1. aluminum–iron neutral-atom pair in isolation, spin-polarized (unrestricted), lowest state found: scalar-relativistic LDA (remark: unlike r2SCAN's) number of excess majority-spin electrons at a distance of 1.2 Å 1, number of excess majority-spin electrons at a distance of 1.3 Å 1
2. yttrium–palladium neutral-atom pair in isolation, spin-polarized (unrestricted), lowest state found: scalar-relativistic Hartree-Fock (remark: unlike r2SCAN's) number of excess majority-spin electrons at a distance of 0.45 Å 5, number of excess majority-spin electrons at a distance of 0.5 Å 3
3. an isolated pair of neutral Se and Ba atoms, lowest electronic state found, spin-unrestricted: scalar-relativistic r2SCAN number of excess majority-spin electrons at a distance of 2.4 Å 0.00
4. copper–tungsten neutral-atom pair in isolation, spin-polarized (unrestricted), lowest state found: scalar-relativistic LDA (remark: unlike r2SCAN's) number of excess majority-spin electrons at a distance of 1.1 Å 3
5. zirconium–molybdenum neutral-atom pair in isolation, spin-polarized (unrestricted), lowest state found: scalar-relativistic MP2 (remark: less sure, as one determinant describes the pair poorly; unlike r2SCAN's) number of excess majority-spin electrons at a distance of 1.8 Å 0.00
6. palladium–tantalum neutral-atom pair in isolation, spin-polarized (unrestricted), lowest state found: scalar-relativistic Hartree-Fock (remark: unlike r2SCAN's) number of excess majority-spin electrons at a distance of 0.8 Å 5, number of excess majority-spin electrons at a distance of 1.1 Å 5, number of excess majority-spin electrons at a distance of 1.2 Å 1, number of excess majority-spin electrons at a distance of 1.8 Å 1
7. copper–rhodium neutral-atom pair in isolation, spin-polarized (unrestricted), lowest state found: scalar-relativistic Hartree-Fock (remark: unlike r2SCAN's) number of excess majority-spin electrons at a distance of 0.9 Å 2, number of excess majority-spin electrons at a distance of 1 Å 2, number of excess majority-spin electrons at a distance of 1.5 Å 2, number of excess majority-spin electrons at a distance of 1.6 Å 2
8. selenium–tin neutral-atom pair in isolation, spin-polarized (unrestricted), lowest state found: scalar-relativistic ωB97M-V (remark: unlike r2SCAN's) number of excess majority-spin electrons at a distance of 0.3 Å 0.00, number of excess majority-spin electrons at a distance of 0.5 Å 2, number of excess majority-spin electrons at a distance of 0.6 Å 0.00
9. gallium–barium neutral-atom pair in isolation, spin-polarized (unrestricted), lowest state found: scalar-relativistic LDA (remark: unlike r2SCAN's) number of excess majority-spin electrons at a distance of 0.8 Å 1
10. copper–mercury neutral-atom pair in isolation, spin-polarized (unrestricted), lowest state found: scalar-relativistic r2SCAN number of excess majority-spin electrons at a distance of 2.4 Å 1
11. technetium–cesium neutral-atom pair in isolation, spin-polarized (unrestricted), lowest state found: scalar-relativistic r2SCAN number of excess majority-spin electrons at a distance of 1.5 Å 2, number of excess majority-spin electrons at a distance of 1.6 Å 2, number of excess majority-spin electrons at a distance of 2.4 Å 4, number of excess majority-spin electrons at a distance of 2.6 Å 4
12. sodium–antimony neutral-atom pair in isolation, spin-polarized (unrestricted), lowest state found: scalar-relativistic r2SCAN number of excess majority-spin electrons at a distance of 1.8 Å 2, number of excess majority-spin electrons at a distance of 2 Å 2, number of excess majority-spin electrons at a distance of 2.2 Å 2, number of excess majority-spin electrons at a distance of 2.4 Å 2, number of excess majority-spin electrons at a distance of 2.6 Å 2
13. titanium–selenium neutral-atom pair in isolation, spin-polarized (unrestricted), lowest state found: scalar-relativistic r2SCAN number of excess majority-spin electrons at a distance of 1.2 Å 4, number of excess majority-spin electrons at a distance of 1.3 Å 4, number of excess majority-spin electrons at a distance of 1.4 Å 2, number of excess majority-spin electrons at a distance of 1.5 Å 2, number of excess majority-spin electrons at a distance of 1.6 Å 2, number of excess majority-spin electrons at a distance of 1.8 Å 2
14. strontium–thallium neutral-atom pair in isolation, spin-polarized (unrestricted), lowest state found: scalar-relativistic r2SCAN number of excess majority-spin electrons at a distance of 1.4 Å 1, number of excess majority-spin electrons at a distance of 1.5 Å 3, number of excess majority-spin electrons at a distance of 1.6 Å 3, number of excess majority-spin electrons at a distance of 1.8 Å 3, number of excess majority-spin electrons at a distance of 2 Å 3, number of excess majority-spin electrons at a distance of 2.2 Å 3
15. an isolated pair of neutral Zr atoms, lowest electronic state found, spin-unrestricted: scalar-relativistic r2SCAN (remark: spin-contaminated, so the true ground state's may differ) number of excess majority-spin electrons at a distance of 0.3 Å 0.00, number of excess majority-spin electrons at a distance of 1.3 Å 0.00, number of excess majority-spin electrons at a distance of 1.4 Å 0.00, number of excess majority-spin electrons at a distance of 1.5 Å 0.00, number of excess majority-spin electrons at a distance of 1.6 Å 0.00, number of excess majority-spin electrons at a distance of 1.8 Å 0.00
16. neon–cobalt neutral-atom pair in isolation, spin-polarized (unrestricted), lowest state found: scalar-relativistic MP2 (remark: less sure, as one determinant describes the pair poorly; unlike r2SCAN's) number of excess majority-spin electrons at a distance of 1.6 Å 1